Within r²SCAN ΔSCF on r²SCAN+rVV10 geometries, a surface O atom (bonded to H and Si, and to Hf of the adsorbate; level with the adsorbate-free surface's top heavy atom) beside the adsorbed product of the step O-HfCl3* + MeNH2 → O-HfCl2(NHMe)* + HCl (earlier: HfCl4 binds at O-H and loses Cl as HCl) on hydroxylated α-cristobalite SiO2(101) (single silanols, 4.9 OH/nm²) (surface coverage 0.61 nm⁻²) (remark: its lab check passed, but had no case like this; the product may have lower forms) is found to have an O 1s binding energy (referenced to the vacuum level of the adsorbate-free surface, calibrated to one measured line) of 539.56 eV, an O 1s core-level shift with respect to the substrate line of 1.59 eV, an O 1s core-level shift excluding final-state screening, relative to the same line of the substrate of 1.43 eV and a screening component of the substrate-referenced oxygen 1s binding-energy shift of 0.16 eV.